DFT results

| Formula | Space group | Method | VB1–VB2 splitting [eV] |
|---|---|---|---|
| Pb4O8BP | P2_1/c, No. 14 | r2SCAN | 0.00 |
| Sc2HoNa3Se6 | C2/m, No. 12 | r2SCAN | 0.00 |
| La2Ti2O5Se2 | C2/m | r2SCAN | 0.01 |
| Ga2CuAsTe2 | I-4m2, No. 119 | r²SCAN+rVV10 | 0.00 |
| AcIClF | R3m, No. 160 | r²SCAN+rVV10 | 0.00 |
| YInSe3 | P21/m | r²SCAN+rVV10 | 0.19 |
| InMgAgF6 | P4_2nm, No. 102 | r2SCAN | 0.00 |
| LiSrAl3N4 (strontium lithium nitridoaluminate) | P-1, No. 2 | r2SCAN | 0.16 |
| β-Cu7PSe6 | - | r2SCAN | 0.00 |
| ordered CdTe0.75Se0.25 | Pmm2, No. 25 | r²SCAN+rVV10 | 0.00 |
| La4SiO8 | Pnma, No. 62 | r2SCAN | 0.00 |
| LaSbTe | Pnma, No. 62 | r²SCAN+rVV10 | 0.26 |